Simulation summary

Task: estimate the PBEsol on HSE06 geometries result for substitutional Os on the Zr site in m-ZrO₂ (charge 0, spin 1, about C1 symmetry, nucleus: Zr with 7 O at 2.04 to 2.31 Å, 3.41 Å from the atom with the most spin) (remark: hardly checked against measurements for such a metal; the isotropic part lacks core polarization).
Answer: axial ⁹¹Zr hyperfine coupling b (A∥ = a + 2b) -0.67 MHz